Simulation summary

Within r2SCAN+rVV10, UOBr4 (I4/m) is found to have a hole mass (in the ab plane) of 2.5 m_e and a hole mass (along c) of 1.4 m_e.
MgV$_4$O$_8$ (Pm) was studied in r2SCAN+U, where its hole mass (along a) equals 2.3 m_e, its hole mass (along b) equals 3.1 m_e and its hole mass (normal to the ab plane) equals 29 m_e.
CuMgCl$_3$ (P2$_1$/m) was studied in r2SCAN+rVV10, where its hole mass (along b) equals 1.6 m_e and its hole mass (along a) equals 3.8 m_e.
Within r²SCAN, Ag$_2$BiZnF$_8$ (P2/m) is found to have a hole mass (at 11° from the normal to the ab plane) of 4.5 m_e, a hole mass (along b) of 8.8 m_e and a hole mass (at 11° from a) of 20 m_e.